Pd$_3$Nb$_2$Te$_8$ [#55] was studied in r2SCAN, where its calculated density equals 6.926 g/cm³, its average distance from each atom to its closest neighbor equals 2.655 Å, its lattice parameter a equals 11.60 Å, its cell parameter along the b axis equals 16.44 Å, its c equals 3.837 Å and its Te-site bond distance averaged over the first neighbor shell equals 2.729 Å.
Within PBE, CsMnAs$_2$Te$_7$ [#5] is found to have a calculated density of 4.558 g/cm³, an average distance from each atom to its closest neighbor of 2.809 Å, a lattice parameter a of 10.91 Å, a cell parameter along the b axis of 10.31 Å, a c of 8.146 Å and a conventional unit cell angle β of 101.9 °.